nitrosonium hexafluorophosphate in No. 1, element: O, hole: whole by r2SCAN, with a whole hole → O K-edge E0 (first inflection, FCH) 535.1 eV, energy of the first absorption maximum at the oxygen K edge in the full-core-hole (FCH) approximation 535.4 eV, O K-edge XANES first-peak cross section (full core hole) 7.646 Mb, O K-edge XANES main peak position with a full core hole 535.4 eV
Y(O2)F in P-6m2, element: O, hole: whole by r2SCAN, with a whole hole → O K-edge E0 (first inflection, FCH) 531.6 eV, energy of the first absorption maximum at the oxygen K edge in the full-core-hole (FCH) approximation 532.0 eV, O K-edge XANES first-peak cross section (full core hole) 4.880 Mb, O K-edge XANES main peak position with a full core hole 532.0 eV
KBa2CrO8P in No. 160, element: O, hole: whole by r2SCAN, with a whole hole → O K-edge E0 (first inflection, FCH) 529.9 eV, energy of the first absorption maximum at the oxygen K edge in the full-core-hole (FCH) approximation 530.3 eV, O K-edge XANES first-peak cross section (full core hole) 0.554 Mb, O K-edge XANES main peak position with a full core hole 536.9 eV
cobalt rhodite in No. 227, element: O, hole: whole by r2SCAN, with a whole hole → O K-edge E0 (first inflection, FCH) 531.0 eV, energy of the first absorption maximum at the oxygen K edge in the full-core-hole (FCH) approximation 531.6 eV, O K-edge XANES first-peak cross section (full core hole) 1.803 Mb, O K-edge XANES main peak position with a full core hole 531.6 eV
O3-sodium cobalt oxide, element: O, hole: whole by r2SCAN, with a whole hole → O K-edge E0 (first inflection, FCH) 530.5 eV, energy of the first absorption maximum at the oxygen K edge in the full-core-hole (FCH) approximation 530.9 eV, O K-edge XANES first-peak cross section (full core hole) 1.539 Mb, O K-edge XANES main peak position with a full core hole 530.9 eV
Ag2NOF7 in No. 1, element: O, hole: whole by r2SCAN, with a whole hole → O K-edge E0 (first inflection, FCH) 534.7 eV, energy of the first absorption maximum at the oxygen K edge in the full-core-hole (FCH) approximation 535.1 eV, O K-edge XANES first-peak cross section (full core hole) 5.824 Mb, O K-edge XANES main peak position with a full core hole 535.1 eV
Co2O3 in R-3c, element: O, hole: whole by r2SCAN, with a whole hole → O K-edge E0 (first inflection, FCH) 530.6 eV, energy of the first absorption maximum at the oxygen K edge in the full-core-hole (FCH) approximation 531.1 eV, O K-edge XANES first-peak cross section (full core hole) 1.550 Mb, O K-edge XANES main peak position with a full core hole 531.1 eV
magnesium cobaltite in No. 227, element: O, hole: whole by r2SCAN, with a whole hole → O K-edge E0 (first inflection, FCH) 530.7 eV, energy of the first absorption maximum at the oxygen K edge in the full-core-hole (FCH) approximation 531.1 eV, O K-edge XANES first-peak cross section (full core hole) 1.461 Mb, O K-edge XANES main peak position with a full core hole 531.1 eV
BiNOF6 in No. 2, element: O, hole: whole by r2SCAN, with a whole hole → O K-edge E0 (first inflection, FCH) 534.9 eV, energy of the first absorption maximum at the oxygen K edge in the full-core-hole (FCH) approximation 535.3 eV, O K-edge XANES first-peak cross section (full core hole) 7.222 Mb, O K-edge XANES main peak position with a full core hole 535.3 eV
CsW2NO2F14 in No. 2, element: O, hole: whole by r2SCAN, with a whole hole → O K-edge E0 (first inflection, FCH) 535.2 eV, energy of the first absorption maximum at the oxygen K edge in the full-core-hole (FCH) approximation 535.6 eV, O K-edge XANES first-peak cross section (full core hole) 4.744 Mb, O K-edge XANES main peak position with a full core hole 535.6 eV